LAK on r2SCAN geometries predicts that a Ga atom (neighbours O at 1.82, 1.82 and 1.91 Å; H at 1.58 Å; nearest metal Zn at 2.96 Å; 1.58 Å from the defect) at an O vacancy holding one H (charge +1; as H on metal; the missing O was bonded to 1 In, 2 Ga and 1 Zn; nearest metals Ga at 1.9 Å, Ga at 2.2 Å, In at 2.3 Å, Zn at 2.5 Å and Ga at 3.0 Å) in amorphous InGaZnO4 of low density (4.75 g/cm³) (remark: such values missed their lab check; a learned potential made the glass) has a ⁷¹Ga quadrupolar coupling constant C_Q of 17.1 MHz and an asymmetry parameter η of the electric field gradient tensor of 0.56.